Simulation summary

ordered Ge$_{1.5}$Si$_{1.5}$N$_4$ [P-6], -3% biaxial strain in the (0001) plane, other dimensions held | PET-OMat-S (machine-learned potential) | energy relative to the unstrained cell: 32.53 meV/atom | mean in-plane stress, positive in tension: -15.52 GPa